DFT results

a (010)-oriented In₃P₂As surface in Imm2, orthorhombic (film 19.2 angstroms in thickness) was studied in RPBE, where its theoretical band gap equals 0.58 eV.